Simulation summary

[r²SCAN] AgMg₄Sc₅ (P4/mmm): ħω_p (intraband, unscreened) = 3.68 eV, minimum unscreened ħω_p over polarizations = 3.47 eV, ħω of the lowest plasmon = 11.68 eV, plasmonic quality factor −ε_1/ε_2 at 633 nm = 0.20, solar absorptance α_s (opaque) = 42 %, light transmittance τ_v of a 10 nm layer = 30 %
[r²SCAN] Ag₂Cu₃Sr (P6/mmm): ħω_p (intraband, unscreened) = 5.85 eV, minimum unscreened ħω_p over polarizations = 4.71 eV, ħω of the lowest plasmon = 7.51 eV, plasmonic quality factor −ε_1/ε_2 at 633 nm = 1.5, solar absorptance α_s (opaque) = 27 %, light transmittance τ_v of a 10 nm layer = 44 %
[r²SCAN] ZnAg₂Ba₄ (I4/mmm): ħω_p (intraband, unscreened) = 3.79 eV, minimum unscreened ħω_p over polarizations = 3.70 eV, ħω of the lowest plasmon = 8.21 eV, plasmonic quality factor −ε_1/ε_2 at 633 nm = 0.16, solar absorptance α_s (opaque) = 45 %, light transmittance τ_v of a 10 nm layer = 52 %
[r²SCAN] PtPd₃Ca₂ (R-3m): ħω_p (intraband, unscreened) = 4.16 eV, minimum unscreened ħω_p over polarizations = 3.81 eV, ħω of the lowest plasmon = 8.72 eV, plasmonic quality factor −ε_1/ε_2 at 633 nm = 0.60, solar absorptance α_s (opaque) = 39 %, light transmittance τ_v of a 10 nm layer = 32 %